Computed values

crystal  space group  system  method  remark  result
CuBiS2  Pnma  at 1.5 GPa  DFT-PBEsol  without LO-TO splitting  top zone-centre optical mode 337 cm⁻¹
NiPtTi2Ge2  R3m  -2% strain applied along the [0001] axis  PBEsol+DMFT  -  largest long-lived d-shell local moment in the paramagnetic state 0.064 Bohr magnetons; maximum instantaneous local moment of a d shell 1.602 Bohr magnetons
HfNH  F-43m  -  DFT-PBEsol  -  Poisson's ratio (Voigt–Reuss–Hill average) 0.284; longitudinal sound speed in the polycrystalline material 5.824 km/s; speed of sound (shear waves, polycrystal) 3.198 km/s; Debye characteristic temperature from elastic data 493.8 K
TlGaF6  R-3  -  SevenNet-0 (machine-learned potential)  without LO-TO splitting  top zone-centre optical mode 555 cm⁻¹
SrLi3  Pm-3m  -  DFT (LDA)  -  cell volume per atom 29 Å3/atom
ZnSbP  P3m1  -  r²SCAN+rVV10  -  ΔE_f 0.1 eV/atom
CaMoN2  P63/mmc  -  DFT-PBEsol  doubtful: the gap is so narrow that the bands may be crossed or inverted  theoretical E_g 0.0 eV
MnZnSn2O6  R3  -  DFT-PBEsol  -  cell volume per atom 12 Å3/atom
C54 TiGe2  Fddd  +2% biaxial strain in the (100) plane  DFT (LDA)  -  lowest Γ-point phonon frequency excluding acoustic modes (imaginary reported as negative) 93.29 cm⁻¹
RhZr2Mg  P4mm  +0.5% strain applied along the [110] axis  DFT-HSE06  without LO-TO splitting  top zone-centre optical mode 285 cm⁻¹
Co2LuB2  Fddd  -  WC  -  average DOS within approximately ±0.2 eV of the Fermi level 0.439 states/eV per atom
VRbI3  P6_3/mmc  -  SCAN+rVV10  not the ground state  magnetic moment 0.6 μB per atom
Al2Ga2TeS3Se2  P1  -  DFT-HSE06  -  theoretical minimum direct band gap 2.861 eV
magnesium dioxide  Cmcm  -  DFT-PBEsol  -  lowest Γ-point phonon frequency excluding acoustic modes (imaginary reported as negative) -141.7 cm⁻¹
AuCuBa2  P6_3/mmc  [1-100] axis strained by +1.5%, remaining dimensions unchanged  DFT (LDA)  -  average DOS within approximately ±0.2 eV of the Fermi level 0.537 states/eV per atom; strain energy E_s 1.152 meV per atom; uniaxial stress (tension positive) 0.763 GPa
Mo2V  I4/mmm  -  PET-OMat-S (machine-learned potential)  -  ΔE_f -0.1 eV/atom
Zn4MgTe4Se  I-4  -  DFT-r2SCAN  -  ΔE_f -0.7 eV/atom
Pt5NiTi  P4/mmm  -  BEEF-vdW  -  magnetic moment 0.2 μB per atom
MoTlOCl4  C2  +1.5% biaxial strain in the (100) plane  r²SCAN+rVV10  without LO-TO splitting  top zone-centre optical mode 902 cm⁻¹
CdTi2N  Cmcm  -  PET-OMat-S (machine-learned potential)  -  polycrystalline shear modulus in the Voigt-Reuss-Hill approximation 51.19 GPa; Young's modulus (Voigt–Reuss–Hill average) 134.4 GPa; Poisson's ratio (Voigt–Reuss–Hill average) 0.313; longitudinal sound speed in the polycrystalline material 5.415 km/s; speed of sound (shear waves, polycrystal) 2.826 km/s; Debye characteristic temperature from elastic data 387.0 K
Ga2Al2PAs3  Pmm2  -  DFT-PBEsol  without LO-TO splitting  top zone-centre optical mode 419 cm⁻¹
PdPtAu2Cu2In2  C222  -  GAM  -  theoretical E_g 0.0 eV
manganese disilicide  P4/mmm  -  r²SCAN+SOC  -  average DOS within approximately ±0.2 eV of the Fermi level 0.470 states/eV per atom; maximum local spin moment 0.807 Bohr magnetons; magnitude of the largest atomic orbital magnetic moment 0.004 Bohr magnetons
Hf2Hg3Cs2S8  P-1  -  DFT-PBEsol  -  Debye characteristic temperature from elastic data 127.2 K